Calculated properties

r²SCAN run on Ca₄PdO₆ (space group R3̄c) finished: formation energy = -2.54 eV atom⁻¹